r2SCAN+rVV10 run on Y2Al (Pnma, orthorhombic) finished: theoretical VBM–CBM gap = 0.00 eV
r²SCAN run on Sc3Ir2In3(10-10) slab (P-62m, hexagonal), 19.2 Å film finished: mean nearest-neighbour distance = 2.765 Å, extent of the slab's atomic coordinates along the surface normal = 18.03 Å, smallest interatomic separation = 2.568 Å